Computed values

r2SCAN+rVV10 run on monoclinic C16H13Cl2N3S [C2/c] finished: calculated least direct gap = 1.96 eV
r2SCAN+U run on CrV(PO4)2F2 [P-1] finished: hole mass (at 6° from [1−1−1]) = 1.1 m_e, hole mass (at 11° from b) = 1.9 m_e, hole mass (at 27° from the normal to the bc plane) = 34 m_e
r2SCAN+rVV10 run on triclinic HgC3NH4Cl2 [P-1] finished: mean Bader charge (N) = -1.30 e, mean Bader charge (H) = 0.07 e, mean Bader charge (Hg) = 0.92 e, mean Bader charge (C) = 0.36 e, mean Bader charge (Cl) = -0.50 e
r2SCAN+rVV10 run on triclinic KAlBr6 [P1] finished: field gradient Vzz (K) = 0.68 ×10²¹ V/m², field gradient's asymmetry (K) = 0.83, quadrupole coupling size (K) = 0.991 MHz, highest NQR line (K) = 0.549 MHz, field gradient Vzz (Al) = 0.93 ×10²¹ V/m², field gradient's asymmetry (Al) = 0.67
r2SCAN+rVV10 run on rhombohedral K3PbIn3I8 [R-3m] finished: nearest neighbours (Pb–I) = 3.26 Å, nearest neighbours (In–I) = 3.47 Å, nearest neighbours (K–I) = 3.47 Å
r2SCAN + spin-orbit coupling run on triclinic C7H6O4N3S2Cl [P1] finished: valence spin splitting = 0.00 meV, conduction spin splitting = 0.00 meV
DFT-r2SCAN run on ZrSbSe [Immm], 121Sb Mössbauer spectrum finished: isomer shift against InSb (Sb) = 0.02 mm/s, quadrupole coupling (Sb) = -10.96 mm/s, field gradient Vzz (Sb) = 25.0 ×10²¹ V/m², field gradient's asymmetry (Sb) = 0.57
r2SCAN+rVV10 run on BaAg2ThBr8 [P-1] finished: field gradient Vzz (Ag) = -10.3 ×10²¹ V/m², field gradient's asymmetry (Ag) = 0.61, field gradient Vzz (Ba) = 8.68 ×10²¹ V/m², field gradient's asymmetry (Ba) = 0.50, quadrupole coupling size (Ba) = 49.5 MHz, highest NQR line (Ba) = 25.8 MHz